| compound | symmetry | functional | result |
|---|---|---|---|
| Ti3CoN | Cmcm, #63 | r²SCAN | ε2^inter(0.5 eV) 55; ε2^inter(0.75 eV) 43; ε2^inter(1 eV) 36; ε2^inter(1.25 eV) 35; ε2^inter(1.5 eV) 29; ε2^inter(2 eV) 21 |
| Ba4Pt2In3 | C2/m, #12 | r²SCAN | real part of the dielectric function at 633 nm -4.3; ε2 at 633 nm 12 |
| Ca4LaSe5 | I4/mmm, #139 | r2SCAN+rVV10 | light transmittance τv of a 10 nm layer 90 %; spectral width of the indefinite-permittivity range 0.47 eV; mean ε2 over 800–2500 nm (interband only, no Drude term) 3.1 |
| GdPuCl6 | C2 | r2SCAN+rVV10 shifted to the HSE06 gap | refractive index in the long-wavelength limit 1.70; optical dielectric constant 2.87; optical constant n at 589 nm 1.72; long-wavelength Δn 0.050; Δn(589 nm) 0.055; Abbe no. 46 |